{"formula": "HfSn2SiO8", "sg": "Immm", "xc": "rMS-RPBEl", "computed VBM–CBM gap [eV]": 2.6}
{"formula": "Ru2AlGa3", "sg": "C2, #5", "xc": "PET-OMat-S+D3(BJ) (machine-learned potential)", "atomic volume [Å3/atom]": 14}
{"formula": "Pd2P2O7", "sg": "C2/c, #15", "case": "gallium-for-palladium substitution (site 2 of 2), 1 in 8", "xc": "PBEsol", "ΔE_sub [eV]": -2.3}
{"formula": "BaCuSi", "sg": "P4/nmm", "case": "neutral Si vacancy, 24-atom cell", "xc": "r2SCAN", "average outward breathing displacement of the defect's nearest neighbours [Å]": 0.405, "displacement d_max of the most displaced host atom [Å]": 0.407}
{"formula": "Cs4In2S5", "sg": "P-1, #2", "case": "rubidium-for-cesium substitution (3-fold site), 1 in 16", "xc": "r2SCAN", "ΔE_sub [eV]": 0.1}
{"formula": "Ag2BiInS4", "sg": "Pmn21, #31", "case": "tin-for-indium substitution, 1 in 4", "xc": "HSE06", "computed largest spacing between adjacent energy levels near the Fermi level [eV]": 0.905, "computed gap between the highest occupied and lowest unoccupied levels [eV]": 0.233, "total spin magnetic moment of the cell [μB]": 1, "maximum site-projected spin moment [μB]": 0.142}
{"formula": "ReTe2", "case": "neutral tellurium vacancy (site 1 of 4) in a sheet, 36-atom cell", "xc": "HISS", "remark": "doubtful", "IP [eV]": 4.9}
{"formula": "FeIr4Al3", "sg": "P4/mmm, #123", "case": "neutral iron vacancy, 32-atom cell, from the pure elements", "xc": "r2SCAN", "E_form [eV]": 0.6}